Calculated properties

With PBEsol, we obtain for ZrNbAg12Sb2 (space group I4/mmm) a single-crystal elastic constant C33 of 134.3 GPa, a single-crystal elastic constant C44 of 39.84 GPa and a Poisson's ratio (Voigt–Reuss–Hill average) of 0.407.
With r2SCAN, we obtain for SnGe4Si7 (space group P3m1, #156) (+3% biaxial strain in (0001), no Poisson relaxation) an E_strained − E_unstrained of 23.34 meV per atom and a ⟨σ∥⟩ (tension positive) of 5.419 GPa.
Calculations on LuIrAl (space group P-62m) with SevenNet-l3i5 (machine-learned potential) (remark: doubtful: it relaxed to a cell whose proportions differ from the given one's by over 8%) yield a Hill-averaged shear modulus GH of 22.06 GPa, a polycrystalline Young's modulus (Hill) of 62.89 GPa, a single-crystal elastic constant C11 of 161.0 GPa, a single-crystal elastic constant C12 of 122.8 GPa, a single-crystal elastic constant C13 of 130.2 GPa and a single-crystal elastic constant C33 of 177.9 GPa.
With TM, we obtain for ordered Na0.5Li0.5VS2 (space group P-3m1, #164) (lattice parameters set to NaLiTa2S4 values) a harmonic average of the effective mass of holes over crystal directions of 1.109 m_0.
Calculations on LaRhPdSbAs (space group P4/nmm, #129) (-4.5% (001) biaxial strain) with r2SCAN yield a V/N of 19.9 Å³ per atom.
Calculations on NbCrMo2C2N2 (space group P-3m1) with PBEsol yield a density of electronic states g(E) within roughly 0.4 eV on either side of the Fermi level of 0.403 states/eV per atom.
With r2SCAN, we obtain for ordered Cd0.4Hg0.6S0.4Se0.6 (space group Cm, #8) (-3.6% (100) biaxial strain) (remark: doubtful: the gap is so narrow that the bands may be crossed or inverted) a calculated smallest direct gap of 0.055 eV.
With PBEsol, we obtain for NpNi2Si2 (space group I4/mmm, #139) a V/N of 14.4 Å³ per atom.